4H-SiC(000-1), with one H on each top C atom, after replacing 9.2 H per nm² by F, removal of one surface atom as SiF(g), 0.98 nm² cell / r2SCAN+rVV10 (remark: not checked against measurements; a rebuilt layer, which a real surface needn't reach; an upper bound; on the hexagonally stacked one of this polytype's two terraces; this coverage is unstable against its neighbours, or a lower structure was missed) / minimum removal energy over the sites sampled, any ligands coming from the surface: 7.67 eV
O adsorbed at 3.1 per nm² on Ge(100)-(2×1) with one H terminating each dimer atom, removal of one surface atom as Ge(g), cell area 1.28 nm² / HSE06//r2SCAN+rVV10 (remark: not checked against measurements; a rebuilt layer, which a real surface needn't reach; an upper bound) / minimum removal energy over the sites sampled, any ligands coming from the surface: 4.43 eV